DFT results

According to r²SCAN+rVV10, hexagonal GaV5C2(10-12) surface (P63/mmc) has a work function of 4.31 eV.
At the Boltzmann equation in r²SCAN level, Ce6NbO12 (R-3) (remark: without scattering by electrons or spins; metallic, and in good metals electrons carry most of the heat; the lattice part leaves out scattering by electrons, so may be too high) shows a lattice thermal conductivity anisotropy ratio κ_max/κ_min at 300 K (BTE, r2SCAN) of 1.21, a minimum over directions of the lattice thermal conductivity κl at 300 K from r2SCAN Boltzmann transport of 4.67 W/mK and an average lattice thermal conductivity at 300 K (r2SCAN) of 4.99 W/mK.
At the r²SCAN+rVV10 level, hexagonal GaNiTi (P-62m) (remark: the magnetic order is undecided) shows a largest local moment of 0.20 Bohr magnetons, a saturation magnetic polarisation Js of 0.11 T, an abs((N_↑ − N_↓)/(N_↑ + N_↓)) at EF of 54 % and an energy by which FM order is favored over the best competing order of 1 meV per magnetic atom.
At the DFT-r2SCAN level, the (0001) surface of Ti4AlBN2 (P63/mmc) shows a surface energy γ of 2.34 J/m².
At the r²SCAN+rVV10 level, trigonal Cd5TeSe4 (P3m1) shows a formation energy of -0.67 eV/atom.
At the AMSET without the carriers' screening of phonons (r²SCAN's bands fitted to HSE06's, with spin-orbit coupling) level, orthorhombic GeAsSe (Pnna) shows a ratio of POP to total scattering rate for holes in the pristine crystal at T = 600 K of 82 %, a ratio of the maximum p-type power factor along the best axis to the worst-axis power factor at the same carrier concentration (AMSET, 600 K) of 2.1, a (S²σ)_max for hole doping along the highest-PF axis (AMSET, T = 600 K) of 10.4 μW/(cm K²), an electrical conductivity σ computed with AMSET for 10¹⁹ cm⁻³ hole doping at 600 K of 4 S/cm and a hole drift mobility μ computed using AMSET at a carrier density of 10¹⁹ cm⁻³ and 600 K of 3 cm²/(V s).
At the DFT-r2SCAN level, cubic VIn3O6 (Ia-3) shows a shear modulus μ of 70 GPa and an elastic modulus of 185 GPa.
According to DFT-r2SCAN, monoclinic AlMn3Sc2 (C2) has a D_calc of 4.41 g/cm3, a ΔE vs. competing phases of 11 meV atom⁻¹, a cohesive energy (E_coh) of 3.82 eV/atom and a DOS at EF of 0.97 per eV per atom.
Experiment gives CdSiAs2 (I-42d) a band gap of 1.52 eV. At the HSE06 (with r²SCAN's spin-orbit coupling added) level, chalcopyrite cadmium silicon arsenide (gap: HSE06, wavelength: 589, thickness: 500) shows a theoretical Eg^SOC of 1.40 eV and a theoretical Eg^dir − Eg (with SOC) of 0.00 eV.
At the DFT-r2SCAN level, cubic Mn2NiTe4 (Fd-3m) shows a shear modulus μ of 21 GPa and an elastic modulus of 56 GPa.
According to TASK, orthorhombic ZnCu2SiSe2S2 (Pmn21) has a theoretical TASK band gap indirectness (E_dir − Eg) of 0.00 eV.
At the DFT-r2SCAN level, ZnIn2SnO6 (R3) shows a r2SCAN phonon thermal conductivity in the a direction at 300 K from Boltzmann transport theory of 7.07 W/mK, a lattice thermal conductivity along the b axis at 300 K (BTE, r2SCAN) of 7.07 W/mK, a lattice thermal conductivity along the c axis at 300 K (BTE, r2SCAN) of 6.75 W/mK, a phonon MFP at 50% of cumulative κL at 300 K from the Boltzmann transport equation with r2SCAN of 58.2 nm, an isotopically pure average lattice thermal conductivity at 300 K (r2SCAN, BTE) of 7.01 W/mK and a four-phonon scattering fraction for heat-carrying modes at 300 K from the Boltzmann transport equation with r2SCAN of 8.4 %.